Calculated properties

compound & symmetry & method & result \\
\hline
Ca2Zn3Al & R-3m, no. 166 & PBE & heat of formation -0.30 eV atom⁻¹ \\
LiAlSn & P63mc & PBE & magnetic moment per atom 0.00 Bohr magnetons per atom \\